Computed values

## tetragonal MnNiPtZn [I-4m2, no. 119]
DFT (r2SCAN) results
heat of formation: -0.49 eV per atom

## orthorhombic Ag5SiO4 [Pnnm, no. 58]
DFT (r2SCAN) results
heat of formation: -1.00 eV per atom

## orthorhombic BaSnF4 [Amm2, no. 38]
DFT (r2SCAN) results
heat of formation: -3.26 eV per atom

## tetragonal ZrFe4B2 [P42/mnm, no. 136]
DFT (r2SCAN) results
heat of formation: -0.30 eV per atom

## orthorhombic SrYAl6 [Pmm2, no. 25]
DFT (r2SCAN) results
heat of formation: -0.28 eV per atom

## monoclinic PtV2Te6 [C2/m, no. 12]
r2SCAN+rVV10 results
heat of formation: -0.32 eV per atom

## triclinic C24H23NO5S [P1, no. 1]
r2SCAN+rVV10 results
heat of formation: -0.20 eV per atom

## Zr10NiSnSb4 [I422]
DFT (r2SCAN) results
heat of formation: -0.70 eV per atom

## orthorhombic Sr3Cu9Si2 [Immm, no. 71]
DFT (r2SCAN) results
heat of formation: -0.12 eV per atom

## PuPdPt2 [P4/mmm]
DFT (r2SCAN) results
heat of formation: -0.86 eV per atom

## HfCr3Ge2 [P63/mmc]
DFT (r2SCAN) results
heat of formation: -0.17 eV per atom

## tetragonal Mg4ReN5 [I4, no. 79]
DFT (r2SCAN) results
heat of formation: -0.78 eV per atom

## orthorhombic BaMg5Au3 [Cmcm, no. 63]
DFT (r2SCAN) results
heat of formation: -0.54 eV per atom

## monoclinic Ca2Mn2Si2C [C2/m, no. 12]
DFT (r2SCAN) results
heat of formation: -0.38 eV per atom

## cubic Rb2PaUS6 [Fm-3m, no. 225]
r2SCAN+rVV10 results
heat of formation: -1.72 eV per atom

## rhombohedral LaTiP2 [R-3m, no. 166]
DFT (r2SCAN) results
heat of formation: -1.42 eV per atom

## cubic TiPdCuZn [F-43m, no. 216]
DFT (r2SCAN) results
heat of formation: -0.37 eV per atom

## tetragonal Ca2Zn3Ga4Sn [P-4m2, no. 115]
DFT (r2SCAN) results
heat of formation: -0.37 eV per atom

## MgAgAl [Pnma]
DFT (r2SCAN) results
heat of formation: -0.13 eV per atom

## tetragonal Pd2AuBi [P4/mmm, no. 123]
DFT (r2SCAN) results
heat of formation: -0.16 eV per atom

## monoclinic Rb2ZnBiH [P21/m, no. 11]
r2SCAN+rVV10 results
heat of formation: -0.36 eV per atom

## rhombohedral Mg2Co3Ge [R-3m, no. 166]
DFT (r2SCAN) results
heat of formation: -0.12 eV per atom

## orthorhombic CsAgUTe3 [Cmcm, no. 63]
r2SCAN+rVV10 results
heat of formation: -0.98 eV per atom

## monoclinic Tl2HfCl2F4 [C2/m, no. 12]
r2SCAN+rVV10 results
heat of formation: -2.72 eV per atom

## monoclinic Li2ScSbSe4 [P2/m, no. 10]
DFT (r2SCAN) results
heat of formation: -1.26 eV per atom

## hexagonal Ba2BiRuO6 [P63/mmc, no. 194]
DFT (r2SCAN) results
heat of formation: -2.02 eV per atom

## tetragonal CoRh5Ga4 [P4/mmm, no. 123]
DFT (r2SCAN) results
heat of formation: -0.58 eV per atom

## orthorhombic AgPbUS4 [Imma, no. 74]
r2SCAN+rVV10 results
heat of formation: -0.95 eV per atom

## trigonal HgCoNpO6 [P-31c, no. 163]
r2SCAN+U results
heat of formation: -1.72 eV per atom

## orthorhombic La2Pt9Ga16 [Immm, no. 71]
DFT (r2SCAN) results
heat of formation: -0.79 eV per atom

## monoclinic Cu2GaS3 [Cc, no. 9]
DFT (r2SCAN) results
heat of formation: -0.58 eV per atom

## W3MoCr4 [P4/mmm]
DFT (r2SCAN) results
heat of formation: 0.15 eV per atom